crystal & space group & system & method & remark & result \\
\hline
orthorhombic Ti$_{4}$ZnPt & Cmmm, No. 65 & - & SevenNet-l3i5 (machine-learned potential) & - & atomic volume 16.1 A^3/atom \\
tetragonal Co$_{2}$HfGa & P4/mmm, No. 123 & +3% biaxial strain in (001), no Poisson relaxation & HSE & without LO-TO splitting & highest phonon wavenumber at q = 0 (without LO–TO splitting) 218 cm⁻¹ \\
monoclinic GaAlSSe$_{2}$ & Cc, No. 9 & - & r²SCAN & - & mean interatomic distance between selenium and its 3 nearest neighbouring atoms 2.443 angstrom \\
RbY2InS4 & P-6m2 & -1% biaxial strain in the (11-20) plane & r²SCAN & - & strain energy 1.564 meV per atom; average in-plane normal stress (+ tensile, − compressive) -0.952 GPa \\